Ta4Nb3WIr2 (space group Amm2, orthorhombic) was studied in rMS-RPBEl (remark: doubtful: it includes the strain energy of another functional's geometry), where its enthalpy of mixing ΔH_mix from the I4/mmm end members Ta2W2Ir and Ta2Nb2Ir equals -19.11 meV/atom.